DFT results

monoclinic Y4CoIr [C2/c]; DFT-r2SCAN; formation energy from the elements -0.4 eV/atom
Fe6GaAl5 [Cmmm]; DFT-r2SCAN; formation energy from the elements -0.2 eV/atom
Ba2AgZn3 [Cm]; DFT-r2SCAN; formation energy from the elements -0.2 eV/atom
La4Sb2PN2 [C2/m]; r2SCAN+rVV10; formation energy from the elements -1.4 eV/atom
tetragonal ZnMo8O10 [I41]; r2SCAN+U; formation energy from the elements -1.4 eV/atom
tetragonal Mg2In8Ga [P4/mmm]; DFT-r2SCAN; formation energy from the elements 0.0 eV/atom
guanine (C5H5N5O) [P21/c]; r2SCAN+rVV10; formation energy from the elements -0.3 eV/atom
orthorhombic Gd2ReB6 [Pbam]; DFT-r2SCAN; formation energy from the elements -0.6 eV/atom
tetragonal Sr3MgIn12 [P4/mmm]; DFT-r2SCAN; formation energy from the elements -0.3 eV/atom
monoclinic CsTlVCl6 [C2]; r2SCAN+U+rVV10; formation energy from the elements -1.4 eV/atom
orthorhombic RbAgCdSe2 [Cmme]; r2SCAN+rVV10; formation energy from the elements -0.8 eV/atom
C11H6O3 [C2/c]; r2SCAN+rVV10; formation energy from the elements -0.2 eV/atom
trigonal RaCoIO6 [P312]; DFT-r2SCAN; formation energy from the elements -1.4 eV/atom
triclinic NH4TlCl3 [P1]; r2SCAN+rVV10; formation energy from the elements -0.8 eV/atom
YScCr2O6 [R3]; r2SCAN+U; formation energy from the elements -3.1 eV/atom
tetragonal Cu5Zn4 [I4/mmm]; DFT-r2SCAN; formation energy from the elements -0.1 eV/atom
La2Ni15Al2 [R-3m]; DFT-r2SCAN; formation energy from the elements -0.2 eV/atom
trigonal Bi3Te2Se [P-3m1]; r2SCAN+rVV10; formation energy from the elements -0.3 eV/atom
tetragonal Ba3CaMg4 [P4/mmm]; DFT-r2SCAN; formation energy from the elements -0.1 eV/atom
Na5LiMn2(CO3)2(PO4)2 [Pm]; r2SCAN+U; formation energy from the elements -2.3 eV/atom
tetragonal Pt3Ag2 [I4/mmm]; DFT-r2SCAN; formation energy from the elements 0.0 eV/atom
monoclinic Eu2OCl3 [C2/m]; DFT-r2SCAN; formation energy from the elements -2.8 eV/atom
tetragonal LaNiPO [P4/nmm]; DFT-r2SCAN; formation energy from the elements -2.1 eV/atom
rhombohedral La8AsSe4S3 [R-3m]; r2SCAN+rVV10; formation energy from the elements -2.3 eV/atom